First-principles data

crystal, space group, case, functional, remark, resonance frequency for phonon scattering [THz]
4H-SiC, P6₃mc, "point defect Ag_Si, 4H polytype, hexagonal (h) Si site, neutral, 3 unpaired electrons", r2SCAN + T-matrix, not checked against measurements; leaves out scattering by the defect's spin or reorientation, 3.7